Simulation summary

Compound	System	Theory	Remark	Result
atomic O adsorbed on fluorinated α-Al2O3(0001), with 5.1 terminal F and 5.1 bridging F per nm²	coverage 0.73 per nm²	r2SCAN+rVV10	a bond of the surface opens	shortest bond from adsorbate O to surface Al 1.77 angstrom; shortest O(ads)–O(surf) bond 1.48 angstrom
H2O adsorbed on Al-terminated γ-TiAl(110)	-	rev-vdW-DF2	-	shortest O–Al bond length between adsorbate and surface 2.08 angstrom; O–H bond distance in the adsorbate 0.98 angstrom
methanol on the bare NiAl(110) surface	molecular adsorption, coverage 1.08 nm⁻²	rev-vdW-DF2	-	shortest bond from adsorbate O to surface Al 2.03 angstrom
CF3CHCHC(CF3)O on Al-terminated θ-CuAl2(001)	-	rev-vdW-DF2	-	shortest O–Al bond length between adsorbate and surface 1.75 angstrom; shortest C–Al bond length between adsorbate and surface 2.05 angstrom; O–C bond distance in the adsorbate 1.41 angstrom; longest C-C bond length in the adsorbate 1.54 angstrom; longest carbon-fluorine bond length in the adsorbate 1.38 angstrom
O3 on clean RuAl(110)	coverage 1.00 per nm², reacted: split into 3 × O (on Al and Ru), 2 O-O bonds opened	vdW-DF2	-	shortest bond from adsorbate O to surface Al 1.78 angstrom